Computed values

## YIn2Ga9N12 in P1
PET-OMat-S (machine-learned potential) results
polycrystalline shear wave velocity: 3.625 km s⁻¹
Debye temperature from elastic constants: 511.6 K

## Si3GeO8 in C2
revPBE results
remark: doubtful: it includes the strain energy of another functional's geometry
energy of mixing ΔE_mix (reference states: SiO2 and GeO2, both in space group P41212): 5.961 meV atom⁻¹